Computed values

crystal & space group & method & theoretical band gap E$_{g}$ [eV] & expt. \\
\hline
rhombohedral SiO$_{2}$ & R$\bar{3}$m, No. 166 & DFT (r2SCAN) & 5.95 & SiO2 (phase not stated): band gap = 9.0 eV (indirect) \\
intermetallic RuPtBe2 & Fm-3m, no. 225 & DFT (r2SCAN) & 0.00 & - \\
rhombohedral Na$_{3}$LuF$_{6}$ & R3, No. 146 & hybrid DFT (HSE06) & 8.63 & - \\
Ta2N3Cl & C2/m & DFT (r2SCAN) & 2.09 & - \\
CdAs2 & I4122 & hybrid DFT (HSE06) & 0.93 & band gap = 1.0 eV (298 K) \\
tetragonal Na$_{3}$CuTa$_{4}$O$_{12}$ & P4$_{2}$/nmc, No. 137 & hybrid DFT (HSE06) & 2.16 & - \\
orthorhombic YTa$_{2}$N$_{4}$ & Cmcm, No. 63 & DFT (r2SCAN) & 0.00 & - \\
tetragonal SrAg$_{2}$F$_{8}$ & I422, No. 97 & hybrid DFT (HSE06) & 3.60 & - \\